compound	symmetry	case	functional	mean outward displacement of first-shell atoms from the defect site [Å]	largest displacement magnitude among host-lattice atoms [Å]
SnGe6STe6	Cm	neutral Ge vacancy (site 5 of 6), 42-atom cell	DFT (r2SCAN)	0.022	0.415
Al1 In3 Sb4	Amm2, #38	neutral In-site vacancy (VIn) (site 2 of 2), 32-atom cell	DFT (r2SCAN)	-0.344	0.568
In3Al3PSb5	P3m1	neutral In-on-Sb antisite (site 2 of 5), 36-atom cell	DFT (r2SCAN)	-0.018	0.108
Al1 C2 Mo1 Nb2	P3m1, #156	neutral C-site vacancy (VC) (site 4 of 4), 48-atom cell	DFT (r2SCAN)	-0.043	0.074
Ag1 Br2 Ga1 I2	P1, #1	neutral Ga on the Ag site (GaAg), 30-atom cell	hybrid DFT (HSE06)	0.220	0.833
Co1 Ni2 Pt1	I$\bar{4}$m2, #119	neutral Ni on the Pt site (NiPt), 32-atom cell	DFT (r2SCAN)	-0.050	0.059
Cs2 S4 Zn3	Ibam, #72	neutral S-site vacancy (VS), 36-atom cell	DFT (r2SCAN)	-0.253	0.347
Ga1 In2 N3	C222$_{1}$, #20	neutral N-site vacancy (VN) (next to 2 Ga and 2 In), 24-atom cell	DFT (r2SCAN)	0.028	0.266
Sb1 Te5	P2/m, #10	neutral Te-site vacancy (VTe) (next to 6 Te), 48-atom cell	DFT (r2SCAN)	-0.066	0.265
Cu5 Ge1	Cmmm, #65	neutral Ge on the Cu site (GeCu) (site 1 of 3), 36-atom cell	DFT (r2SCAN)	0.038	0.111
YFeB	P4/nmm	neutral Y vacancy, 24-atom cell	DFT (PBEsol)	0.006	0.083
Rh6SnSb	Fm-3m	neutral Rh vacancy, 32-atom cell	DFT (r2SCAN)	-0.011	0.065
V3WMn4	Pmmm	neutral V vacancy (14-fold site), 32-atom cell	DFT (r2SCAN)	-0.008	0.078
Ag2 Al1 Ba1 Se4	I222, #23	neutral Ag on the Al site (AgAl), 32-atom cell	DFT (r2SCAN)	0.196	0.507
HfZr2C2N	P3m1	neutral C vacancy (next to 3 Hf and 3 Zr), 24-atom cell	DFT (r2SCAN)	0.073	0.083
Cu1 Ni8 Sb1 Sn2	Cm, #8	neutral Cu-site vacancy (VCu), 48-atom cell	DFT (r2SCAN)	-0.018	0.162
La5GeSi2	Fmmm	neutral La vacancy (14-fold site), 32-atom cell	DFT (r2SCAN)	-0.035	0.190
Sr2RuGaN	P4/mmm	neutral N vacancy, 30-atom cell	DFT (r2SCAN)	0.087	0.087
As2 Ba2 Mn1 O8	P$\bar{1}$, #2	neutral O-site vacancy (VO) (site 2 of 4), 26-atom cell	hybrid DFT (HSE06)	-0.157	0.431
Al4 La2 Mg1 Zn3	P$\bar{4}$m2, #115	neutral Al-site vacancy (VAl) (site 3 of 3), 30-atom cell	DFT (r2SCAN)	-0.162	0.549
Fe4RhPt	F-43m	neutral Fe-on-Pt antisite, 24-atom cell	DFT (r2SCAN)	-0.021	0.122
Ca2 Pd2 Sr1	P4/mbm, #127	neutral Ca-site vacancy (VCa), 30-atom cell	DFT (r2SCAN)	0.001	0.363
Ir1 Y1 Zn1	Cmcm, #63	neutral Zn on the Ir site (ZnIr), 36-atom cell	DFT (r2SCAN)	0.030	0.149
Ba2 Ir1 Mn1 O6	Fm$\bar{3}$m, #225	neutral Mn-site vacancy (VMn), 40-atom cell	DFT (r2SCAN)	0.130	0.130